r2SCAN meta-GGA gives triclinic Cs2Al2O(PO4)2 [P-1, triclinic] a mean Bader basin volume (Cs) of 37.0 Å³, a mean Bader basin volume (Al) of 3.5 Å³, a mean Bader basin volume (P) of 2.8 Å³ and a mean Bader basin volume (O) of 18.2 Å³.
r²SCAN+rVV10 gives monoclinic C9H7ClO2 [P21/c, monoclinic] a mean Bader basin volume (C) of 8.4 Å³, a mean Bader basin volume (H) of 5.9 Å³, a mean Bader basin volume (O) of 16.8 Å³ and a mean Bader basin volume (Cl) of 29.0 Å³.
r2SCAN meta-GGA predicts that rhombohedral Sr12Au6N [R-3, rhombohedral] has a mean Bader basin volume (Sr) of 25.5 Å³, a mean Bader basin volume (Au) of 56.5 Å³ and a mean Bader basin volume (N) of 25.6 Å³.
r²SCAN+rVV10 gives trigonal MgScInI6 [P312, trigonal] a mean Bader basin volume (Mg) of 6.5 Å³, a mean Bader basin volume (Sc) of 11.5 Å³, a mean Bader basin volume (In) of 31.2 Å³ and a mean Bader basin volume (I) of 49.9 Å³.
r2SCAN meta-GGA predicts that tetragonal Sr2IrPt3Sb4 [P-4m2, tetragonal] has a mean Bader basin volume (Sr) of 19.0 Å³, a mean Bader basin volume (Ir) of 25.1 Å³, a mean Bader basin volume (Pt) of 25.8 Å³ and a mean Bader basin volume (Sb) of 22.8 Å³.
r2SCAN meta-GGA predicts that orthorhombic La2PdSn3 [Pmm2, orthorhombic] has a mean Bader basin volume (La) of 24.7 Å³, a mean Bader basin volume (Pd) of 26.3 Å³ and a mean Bader basin volume (Sn) of 30.6 Å³.
r²SCAN+rVV10 predicts that RbTlZn2Cl8 [P-1] has a mean Bader basin volume (Rb) of 28.1 Å³, a mean Bader basin volume (Tl) of 18.7 Å³, a mean Bader basin volume (Zn) of 12.4 Å³ and a mean Bader basin volume (Cl) of 31.4 Å³.
r²SCAN+rVV10 predicts that RbLaZnTe3 [Cmcm] has a mean Bader basin volume (Rb) of 29.6 Å³, a mean Bader basin volume (La) of 23.1 Å³, a mean Bader basin volume (Zn) of 17.2 Å³ and a mean Bader basin volume (Te) of 49.2 Å³.
r2SCAN meta-GGA predicts that hexagonal VWIr6 [P-6m2, hexagonal] has a mean Bader basin volume (V) of 8.6 Å³, a mean Bader basin volume (W) of 11.8 Å³ and a mean Bader basin volume (Ir) of 15.5 Å³.
r2SCAN meta-GGA gives orthorhombic CaCu2ZnAl [Imm2, orthorhombic] a mean Bader basin volume (Ca) of 13.8 Å³, a mean Bader basin volume (Cu) of 19.6 Å³, a mean Bader basin volume (Zn) of 21.5 Å³ and a mean Bader basin volume (Al) of 12.7 Å³.
r2SCAN meta-GGA gives cubic Zr7In [Fm-3m, cubic] a mean Bader basin volume (Zr) of 22.2 Å³ and a mean Bader basin volume (In) of 28.5 Å³.
r²SCAN+rVV10 predicts that monoclinic AuNb8Se20 [C2/m, monoclinic] has a mean Bader basin volume (Au) of 21.4 Å³, a mean Bader basin volume (Nb) of 13.6 Å³ and a mean Bader basin volume (Se) of 26.4 Å³.